Task: estimate the DFT (r2SCAN) result for 99Ru Mössbauer spectroscopy of RuMnYSi2 (I-4m2).
Answer: isomeric shift of ruthenium referred to Ru metal -0.25 mm/s, signed quadrupole coupling constant (QCC) of Ru 0.12 mm/s, electric field gradient Vzz at Ru 1.51 ×10²¹ V/m² and electric field gradient asymmetry η at the ruthenium nucleus 0.00

Task: estimate the r2SCAN+rVV10 shifted to the HSE06 gap result for C6H6CdN10O2S (P-1).
Answer: static refractive index n(0) 1.76, high-frequency dielectric constant ε∞ 3.10, refractive index at a wavelength of 589 nm 1.80, optical birefringence (λ → ∞) 0.298, Δn at 589 nm 0.328 and νd 28

Q: What does DFT (r2SCAN) give for AlPd2Ca8 (C2/m)?
A: The density of states at the Fermi level is 0.59 per eV per atom.

Experiment gives PdAs2 (Pa-3) a density of 7.9 g/cm³.
Task: estimate the DFT (r2SCAN) result for PdAs2 (Pa-3).
Answer: G 65.3 GPa, Young's modulus E 166 GPa, negative ratio of transverse to axial strain 0.27, calculated density 7.77 g/cc, bulk modulus of elasticity 122 GPa and AU 0.59

Q: What does DFT (r2SCAN) give for ZnIr2Zr (P4/mmm)?
A: The elastic tensor component C11 is 295 GPa, the elastic tensor component C12 is 168 GPa, the elastic tensor component C13 is 188 GPa, the elastic tensor component C33 is 298 GPa, the elastic tensor component C44 is 96.1 GPa and the elastic tensor component C66 is 136 GPa.

Task: estimate the DFT (r2SCAN) result for Zn3KCs4F12 (Im-3m).
Answer: magnetization 0.035 T and spin polarization ratio at the Fermi level -100 %

Task: estimate the DFT (r2SCAN) result for ZrScB4 (P6/mmm).
Answer: Sc 3d projected DOS at the Fermi level (states/eV per Sc atom) 0.53, Zr 4d projected DOS at the Fermi level (states/eV per Zr atom) 0.48 and B 2p projected DOS at the Fermi level (states/eV per B atom) 0.086

Q: What does r2SCAN+rVV10 give for C18H18AuN6NaO2S6 (P-1)?
A: The shortest C–H distance is 1.08 Å, the shortest C–O distance is 1.23 Å, the shortest C–N distance is 1.34 Å, the shortest C–C distance is 1.38 Å, the shortest N–S distance is 1.61 Å and the shortest C–S distance is 1.75 Å.

Q: What does DFT (r2SCAN) give for CoS (P63/m)?
A: The density of states at the Fermi level is 0.36 per eV per atom.

Q: What does r2SCAN+rVV10 give for SnAlBa2S5 (Cmc21)?
A: The average volume per atom is 25.7 Å³/atom.

Q: What does DFT (r2SCAN) give for K5BrO6 (C2/m)?
A: The calculated minimum direct band gap is 1.34 eV.

Task: estimate the DFT (r2SCAN) result for Rh12Sr2P7 (P-3).
Answer: mean Sr Bader volume 15.3 Å³, mean Rh Bader volume 15.4 Å³ and mean P Bader volume 13.5 Å³

Q: What does DFT (r2SCAN) give for Y2Cu2O2TeS (P4mm)?
A: The elastic tensor component C11 is 190 GPa, the elastic tensor component C12 is 45.2 GPa, the elastic tensor component C13 is 57.5 GPa, the elastic tensor component C33 is 122 GPa, the elastic tensor component C44 is 23.5 GPa and the elastic tensor component C66 is 44.7 GPa.

Q: What does DFT (r2SCAN) give for NpAg2Tl2S4 (C2/m)?
A: The shortest Ag–S distance is 2.50 Å, the shortest Np–S distance is 2.73 Å and the shortest Tl–S distance is 3.25 Å.

Task: estimate the r2SCAN+rVV10 result for SrN2I2 (C2/m).
Answer: average volume per atom 37.7 Å³/atom

Task: estimate the DFT (r2SCAN) result for BiInPd (F-43m).
Answer: density of states at the Fermi level 0.36 per eV per atom

Q: What does r2SCAN+U give for InAlCrF6 (C2)?
A: The m*h (22° off [10−1]) is 18 mₑ and the hole effective mass along b is 24 mₑ.

Q: What does r2SCAN shifted to the HSE06 gap with spin–orbit coupling give for AuNa5Cl4 (I4/mmm)?
A: The static refractive index n(0) is 1.86, the high-frequency dielectric constant ε∞ is 3.47, the refractive index at a wavelength of 589 nm is 1.98, the optical birefringence (λ → ∞) is 0.100, the Δn at 589 nm is 0.188 and the absorption threshold for vertical transitions at α = 1 μm⁻¹ is 3.05 eV.

Task: estimate the DFT (r2SCAN) result for Ca3AgSi3 (C2/m).
Answer: absorption cross section per unit volume of a small sphere in water from 400 to 700 nm 11 μm²/μm³ and absorption cross section per unit volume of a small sphere in water from 700 to 1350 nm 6.1 μm²/μm³

Q: What does DFT (r2SCAN) give for Pd14MnV (P4/mmm)?
A: The average volume per atom is 14.8 Å³/atom.

Task: estimate the DFT (r2SCAN) result for MgThSi2 (I41/amd).
Answer: mean Th Bader volume 23.8 Å³, mean Mg Bader volume 7.9 Å³ and mean Si Bader volume 25.5 Å³

Task: estimate the DFT (r2SCAN) result for In5CoEr (P4/mmm).
Answer: density of states at the Fermi level 0.32 per eV per atom

Q: What does DFT (r2SCAN) give for NbMo3 (P4/mmm)?
A: The mean Nb Bader volume is 14.3 Å³ and the mean Mo Bader volume is 16.7 Å³.

Task: estimate the DFT (r2SCAN) result for CmAg5 (F-43m).
Answer: average QTAIM charge on Cm 1.47 e and avg. Bader charge (Ag) -0.29 e

Task: estimate the DFT (r2SCAN) result for Zn3Au4AgBa2 (P-4m2).
Answer: calculated energy gap including spin-orbit interaction 0.00 eV

Task: estimate the hybrid DFT (HSE06) result for InGdBa3S6 (R-3c).
Answer: calculated band gap 3.41 eV

Q: What does hybrid DFT (HSE06) give for PdCoLaSi2 (I-4m2)?
A: The calculated band gap is 0.00 eV.

Task: estimate the DFT (r2SCAN) result for MgFr2F4 (I4/mmm).
Answer: effective mass of conduction electrons within the a–b plane 0.39 mₑ and electron effective mass along c 0.37 mₑ

Q: What does DFT (r2SCAN) give for VNi3Zn2 (P4/mmm)?
A: The color coordinate L* is 82, the CIE 1976 a* coordinate is 0.00, the CIELAB yellow-blue coordinate b* is 5 and the C* is 5.

Task: estimate the r2SCAN+rVV10 result for La2AuGaSe5 (Cmc21).
Answer: conduction-band effective mass 0.24 mₑ

Q: What does DFT (r2SCAN) give for Pt2CaGeSi (P4/nmm)?
A: The real part of the dielectric function at 633 nm is -7.8 and the ε2 at 633 nm is 12.

Q: What does DFT (r2SCAN) give for D023-Ga3Zr?
A: The Zr 4d projected DOS at the Fermi level (states/eV per Zr atom) is 0.43, the Ga 4s projected DOS at the Fermi level (states/eV per Ga atom) is 0.032 and the Ga 4p projected DOS at the Fermi level (states/eV per Ga atom) is 0.098.